Computed values

FeIr3 in Pm-3m by r2SCAN -> net magnetic moment 0.00 μB per atom
GdY3RuI5 in P1, no. 1 by r2SCAN -> net magnetic moment 0.00 μB per atom
Fe2O2(OH) in P1, no. 1 by r²SCAN+U+rVV10 -> net magnetic moment 0.00 μB per atom
Co2B6O9F3(NO3) in R3, no. 146 by r²SCAN+U+rVV10 (remark: the magnetic order is undecided) -> net magnetic moment 0.25 μB per atom
Bi2Cu2O5 in C2/m, no. 12 by r²SCAN+rVV10 -> net magnetic moment 0.00 μB per atom
AgInCr4Se8 in F-43m, no. 216 by r2SCAN -> net magnetic moment 0.86 μB per atom
magnesite (MgCO3) in R-3c, no. 167 by r2SCAN -> net magnetic moment 0.00 μB per atom
Bi5Fe7O18 in C2 by r2SCAN -> net magnetic moment 0.17 μB per atom
Tl2Au4Se3 in Pmmn, no. 59 by optB86b-vdW -> net magnetic moment 0.00 μB per atom
Cr2IrSe5 in C2/c by r²SCAN+rVV10 -> net magnetic moment 0.63 μB per atom
Ba3MnAsF5 in P6_3mc, no. 186 by r²SCAN+U -> net magnetic moment 0.00 μB per atom
rock-salt MoC by r2SCAN -> net magnetic moment 0.00 μB per atom
ZnMn2SiS5 in C222 by r²SCAN+rVV10 -> net magnetic moment 0.00 μB per atom
ZrRuO4 in I41md by HSE06 -> net magnetic moment 0.00 μB per atom
PbCu2O4 in I4_1/a, no. 88 by r2SCAN -> net magnetic moment 0.00 μB per atom
GaNb3N6 in Pna2_1, no. 33 by r2SCAN -> net magnetic moment 0.00 μB per atom